Computed values

Within r2SCAN+D3(BJ), a two-dimensional crystal of Ga₂InTe₂Se in #8 (1-layer) is found to have an electron affinity of 3.57 eV.

A two-dimensional crystal of HfSe₂ in #166 (2L) was studied in HSE06+D3, where its electron affinity equals 4.89 eV.

The (112̄0) face of Zn₂TlCsSb₂ in #164 (t_film = 6.8 Å) was studied in HISS, where its electron affinity equals 2.90 eV.

Within r2SCAN meta-GGA, the (110) surface of CsBaIrH6 in F-43m (8.8 Å film) is found to have an electron affinity of 1.40 eV.

A sheet of InSbSeTe2 in R-3m (2 layers) was studied in PBEsol+D3, where its electron affinity equals 4.43 eV.

Within HSE06 hybrid DFT, the (1 0 0) face of Bi₂MgBa in #129 (t_film = 4.7 Å) is found to have an electron affinity of 2.67 eV.

Within DFT (PBEsol), a two-dimensional crystal of ZrS₂ is found to have an electron affinity of 5.34 eV.

The (0 1 0) face of Mg₂SiO₄ in #70 (t_film = 4.7 Å) was studied in r2SCAN meta-GGA, where its electron affinity equals 3.28 eV.

The (11-20) surface of YInSe2 in R3m (4.0 Å film) was studied in DFT (PBEsol), where its electron affinity equals 3.20 eV.

The (1 0 0) face of In₃P₂As in #31 (t_film = 10.5 Å) was studied in DFT-LDA, where its electron affinity equals 4.31 eV.

The (1 1 0) face of WSrO₄ in #36 (t_film = 7.5 Å) was studied in DFT (PBEsol), where its electron affinity equals 2.47 eV.

Within r2SCAN meta-GGA, the (112̄0) face of hexagonal La₂O₂S (t_film = 4.0 Å) is found to have an electron affinity of 1.52 eV.

Within DFT (PBEsol), the (1 0 1) face of scheelite-type MoCaO₄ in #88 (t_film = 4.7 Å) is found to have an electron affinity of 2.91 eV.

Within HSE06 hybrid DFT, the (0 1 0) face of SnHfGe₂O₈ in #44 (t_film = 9.9 Å) is found to have an electron affinity of 4.73 eV.

Within DFT-LDA, a two-dimensional crystal of CaSr₂I₆ in #12 (1-layer) is found to have an electron affinity of 3.05 eV.

Within r2SCAN meta-GGA, the (1 0 0) face of CdK₂SbH in #11 (t_film = 7.1 Å) is found to have an electron affinity of 0.95 eV.

Within rSCAN, the (110) surface of InGa2AlSe6 in C2/c (8.4 Å film) is found to have an electron affinity of 4.40 eV.

Within N12, a two-dimensional crystal of ScSbSe₂Te in #8 (2L) (remark: doubtful) is found to have an electron affinity of 3.60 eV.

The (0 1 0) face of CaCs₂ClI₃ in #71 (t_film = 12.1 Å) was studied in HSE06 hybrid DFT, where its electron affinity equals 1.44 eV.

Within r2SCAN meta-GGA, the (0 0 1) face of CdTlBr₃ in #62 (t_film = 22.8 Å) is found to have an electron affinity of 3.21 eV.

Within r2SCAN+D3(BJ), the (0 1 0) face of GaInAs₂ in #26 (t_film = 14.4 Å) is found to have an electron affinity of 4.06 eV.

The (1 1 0) face of Zn₃S₂Se in #36 (t_film = 11.3 Å) was studied in PBEsol+D3(BJ), where its electron affinity equals 3.83 eV.

The (101) surface of Zn2SiO4 in I-42m (8.1 Å film) was studied in BEEF-vdW, where its electron affinity equals 4.54 eV.

Within BEEF-vdW, the (1 1 0) face of Ba₄SbS₂ in #63 (t_film = 8.9 Å) is found to have an electron affinity of 2.38 eV.

Within DFT-LDA, the (1 0 0) face of Zn₂MgS₂Te in #44 (t_film = 8.0 Å) is found to have an electron affinity of 3.63 eV.

The (1 0 0) face of Hg₂Cd₂MgTe₅ in #44 (t_film = 9.2 Å) was studied in vdW-DF-C09, where its electron affinity equals 3.99 eV.

The (1 0 0) face of PdCa₃Ba in #107 (t_film = 5.7 Å) was studied in HSE06 hybrid DFT (remark: doubtful), where its electron affinity equals 2.41 eV.

A sheet of ScInS3 in Cmc21 (2 layers) was studied in TM, where its electron affinity equals 4.41 eV.

The (112̄0) face of Hg₂CdMgTe₄ in #160 (t_film = 6.9 Å) was studied in HSE12, where its electron affinity equals 3.59 eV.

Within TASK, the (11-20) surface of SrAg2Te2 in P-3m1 (13.9 Å film) is found to have an electron affinity of 1.99 eV.

The (0 1 0) face of CdGePAs in #9 (t_film = 12.4 Å) was studied in DFT (PBEsol), where its electron affinity equals 4.45 eV.

Within r2SCAN+rVV10, a two-dimensional crystal of CoC₄N₂H₄Cl₂ in #65 (3L) (remark: doubtful: the cells may be in different spin or electronic states, so their differences needn't come from the stated change) is found to have an electron affinity of 4.48 eV.